Computed values

We ran rVV10 on Zr4CN3 (Pm-3m) and found that its calculated band gap is 0.00 eV. In the lab, ZnS (P63mc) shows a band gap of 3.91 eV (2H, 2 K, gap at Gamma). When wurtzite ZnS (P63mc) is calculated with DFT (LDA), the calculated smallest direct gap is 2.123 eV. When the (010) surface plane of Ta3CN2 (Amm2, #38) (18.3 Å film) is calculated with DFT-PBEsol, the surface energy is 3.48 J/m². We ran DFT-PBE on NbVO5 (Pnma, #62) and found that its energy of formation is -2.49 eV per atom.